1. NbHfB2 (Amm2): r2SCAN meta-GGA electronic DOS in a window of about ±0.2 eV centered on the Fermi energy 0.321 states/eV per atom, average Fermi velocity 5.540 10⁵ m/s
2. Sc2ZrNiCu2Al3 (Amm2): HSE06 hybrid DFT electronic DOS in a window of about ±0.2 eV centered on the Fermi energy 0.374 states/eV per atom
3. B2 RuAl (Pm-3m), +1.5% shear strain between [001] and [110]: HISS electronic DOS in a window of about ±0.2 eV centered on the Fermi energy 0.551 states/eV per atom, average Fermi velocity 7.190 10⁵ m/s, E_strain 1.349 meV atom⁻¹, shear component of the stress tensor 2.134 GPa
4. In1 Mg1 Ru1 (Amm2, No. 38), (001) biaxial strain, ε = -1.2%: r²SCAN+D3(BJ) (remark: doubtful: the average over energy may be far from the value at the Fermi level itself, and can even change the other way) electronic DOS in a window of about ±0.2 eV centered on the Fermi energy 0.360 states/eV per atom
5. W2C (P-31m), +1.6% uniaxial strain along [0001]: r2SCAN meta-GGA electronic DOS in a window of about ±0.2 eV centered on the Fermi energy 0.564 states/eV per atom, E_strain 3.357 meV atom⁻¹, axial stress under uniaxial loading (tensile positive) 5.424 GPa
6. C1 Sr3 (Cmme, No. 67), under 1.5 GPa: HSE06 hybrid DFT electronic DOS in a window of about ±0.2 eV centered on the Fermi energy 0.696 states/eV per atom
7. Ag1 Cu5 (R32, No. 155): optB88-vdW electronic DOS in a window of about ±0.2 eV centered on the Fermi energy 0.318 states/eV per atom
8. TiNbPtSi3 (Amm2): DFT (PBEsol) electronic DOS in a window of about ±0.2 eV centered on the Fermi energy 0.484 states/eV per atom